DFT results

Te diffusion along the Rh(111)/Al-terminated α-Al2O3(0001) coincidence interface, 3:1 surface unit cells, twist angle 30°, in-plane strain in Al2O3 of -2.2% and -2.2% by GGA-PBEsol (remark: the same calculation in r2SCAN missed its lab check; an idealized interface; the cell's two interfaces act on each other across the thin layer) => Te_Rh–V_Rh pair migration barrier along [-101] 2.10 eV, Te_Rh–V_Rh pair migration barrier along [1-21] 2.10 eV